r2SCAN+rVV10 gives Rb6MgS4 (space group P63mc) (at 300 K) a lattice thermal conductivity κ_L of 0.92 W/(m·K), a phonon thermal conductivity of the isotopically pure crystal of 0.92 W/(m·K), a lattice thermal conductivity at a crystallite size of 100 nm of 0.66 W/(m·K), a lattice thermal diffusivity (D_lat) of 0.76 mm²/s, a ρc_v of 1.21 MJ/(m³ K) and a heat-capacity-weighted mean anharmonic linewidth relative to frequency (%) of 3.8.

r2SCAN and HSE06 predicts that ReY3O7 (space group C222_1, no. 20) has a longitudinal piezoelectric e constant maximised over direction of 0.03 C/m², a largest longitudinal piezoelectric charge coefficient of 0.2 pC/N, a max. piezo charge constant d (shear mode) of 0.9 pC/N, an absolute value of the hydrostatic piezoelectric charge coefficient of 0.0 pC/N, a maximum longitudinal g coefficient of 1.2 mV m/N and a highest thickness coupling coefficient k_t² of 0.0 %.